{"formula": "amorphous HfO2 with 6.7 OH per nm²", "case": "reaction [C5HF6O2]* + HfCl4 → Cl* + [C5HF6O2]HfCl3* at a full inhibitor layer of hexafluoroacetylacetone (enol) (bound by Hhfac + OH* → C5HO2F6* + H2O; 2.5 per nm²), less one molecule per cell,, 1.19 nm² cell, gas at 10 Pa", "xc": "transition-state theory on HSE06-D3(BJ)//r2SCAN+rVV10", "remark": "not checked against measurements; a lower path may exist; from a constrained structure, not a true saddle; one patch of a glass that a learned potential made; the reference layer relaxed to a lower form; the top may be a constrained point on the way into the layer; the top of the way in, as none of the reaction's own was located; with estimated vibrations", "decadic logarithm of the rate coefficient in s⁻¹ for reaction out of the adsorbed state at 250 °C": 3.3}
{"formula": "clean TiN(100) surface", "case": "Si2Cl6 adsorbed on a full inhibitor layer of aniline (bound by aniline → C6H6N* + ½ H2; 4.5 per nm²), less one molecule per cell,, in-plane cell area 1.78 nm²", "xc": "r2SCAN+rVV10", "remark": "not checked against measurements; it binds more strongly between the inhibitors", "E_ads of the molecule (negative = bound) [eV]": -0.55}
{"formula": "amorphous SiO2 with 4.1 F per nm²", "case": "reaction F* + MoOCl4 → Cl* + MoOFCl3, 1.45 nm² cell, gas at 10 Pa", "xc": "transition-state theory on ωB97M-V//r2SCAN+rVV10", "remark": "r2SCAN+rVV10 missed its lab check on sticking probabilities; a higher saddle may lie on the way; one patch of a glass that a learned potential made; the slab has a lower form", "Arrhenius activation energy referenced to the adsorbed state at 250 °C [eV]": 1.32, "decadic logarithm of the rate coefficient in s⁻¹ for reaction out of the adsorbed state at 250 °C": -0.7, "log10 of the reverse rate constant in s⁻¹ at 250 °C": 6.2, "decadic logarithm of the reaction probability per incident molecule at 250 °C": -11.3}
{"formula": "bare (0001) face of ruthenium", "case": "reaction RuO4 → RuO4* (between the inhibitors) at a full inhibitor layer of butanoic acid (bound by nPrCOOH → C4H7O2* + ½ H2; 6.3 per nm²), 1.57 nm² slab cell, gas phase at 10 Pa", "xc": "transition-state theory on rev-vdW-DF2//r2SCAN+rVV10", "remark": "not checked against measurements; from a constrained structure, not a true saddle; the adsorbed precursor is ionized, so this holds only at about one per cell; the inhibitors move aside, over an unknown barrier; the top may be a constrained point on the way into the layer; with estimated vibrations", "decadic logarithm of the rate coefficient in s⁻¹ for reaction out of the adsorbed state at 250 °C": -13.7}
{"formula": "O-precovered W(110) (θ = 0.5 ML, threefold hollows, 2×1 structure)", "case": "reaction Ru(tmm)(CO)3 → C7H5O3Ru* + H* (by C-H scission, on the surface's metal atoms; Ru(tmm)(CO)3 = tricarbonyl(trimethylenemethane)ruthenium), 1.13 nm² slab cell, gas phase at 10 Pa", "xc": "transition-state theory on rev-vdW-DF2//r2SCAN+rVV10", "remark": "this method missed its lab check on sticking probabilities; a lower, reacted state exists; a structure isn't fully relaxed; the saddle may be that of another motion", "log10 of the reverse rate constant in s⁻¹ at 250 °C": 2.2, "decadic logarithm of the reaction probability per incident molecule at 250 °C": -7.4}